{"compound": "SnSi3O8", "space_group": "#143", "system": "under biaxial strain of +3% in the (0001) plane", "method": "PBEsol", "CBM effective mass [m_0]": 0.77}
{"compound": "Fe3Co2Mn", "space_group": "#164", "system": "under biaxial strain of +2% in the (10-10) plane", "method": "AM05", "calculated VBM–CBM gap [eV]": 0.00}
{"compound": "AlBN2", "space_group": "#115", "system": "(100) biaxial strain, ε∥ = +2%, ε⊥ = 0", "method": "PBE", "lowest zone-centre optic mode frequency (negative when imaginary) [1/cm]": 413.2, "ε∞ (isotropic average)": 4.910, "orientationally averaged refractive index in the long-wavelength limit": 2.216}
{"compound": "GeSc2Se2Te2", "space_group": "#44", "system": "-3.6% [001] uniaxial strain", "method": "RPBE", "CBM effective mass [m_0]": 0.46}
{"compound": "InB2N2As", "space_group": "#8", "method": "PBE", "formation energy [eV per atom]": -0.12}
{"compound": "K2SeBr6 (potassium hexabromoselenate)", "space_group": "#225", "system": "under biaxial strain of +0.75% in the (001) plane", "method": "PBEsol", "E_strained − E_unstrained [meV/atom]": 0.184, "mean biaxial stress (tension positive) [GPa]": 0.147}
{"compound": "ScB5P", "space_group": "P4mm", "method": "PBE", "ρ [g/cc]": 2.567, "⟨dNN⟩ [Å]": 1.826, "a [Å]": 4.104, "unit-cell parameter c [Å]": 4.993, "⟨d⟩ from the Sc site to its 24 NNs [Å]": 3.273}
{"compound": "AgIn", "space_group": "P3m1", "system": "+1.6% biaxial strain in the (0001) plane", "method": "MACE-MPA-0 (machine-learned potential)", "E_strained − E_unstrained [meV/atom]": 1.708, "mean biaxial stress (tension positive) [GPa]": 0.756}
{"compound": "NiCuSi4", "space_group": "#123", "system": "under an applied pressure of 6 GPa", "method": "PBE+SOC", "remark": "doubtful", "DOS within ~0.2 eV of EF [states/eV per atom]": 0.343}
{"compound": "InGaP2", "space_group": "#156", "method": "SevenNet-l3i5 (machine-learned potential)", "G_Hill [GPa]": 34.59, "Young's modulus (Voigt–Reuss–Hill average) [GPa]": 86.95, "c11 [GPa]": 104.8, "c12 [GPa]": 34.18, "c13 [GPa]": 33.61, "c33 [GPa]": 125.9}
{"compound": "GePbCSn", "space_group": "#156", "method": "PET-OMat-S (machine-learned potential)", "remark": "without LO-TO splitting", "maximum zone-center phonon frequency (no LO-TO splitting) [1/cm]": 535}
{"compound": "SnSi4Ge5", "space_group": "#8", "method": "GFN1-xTB (tight binding)", "remark": "doubtful", "CBM effective mass [m_0]": 0.34}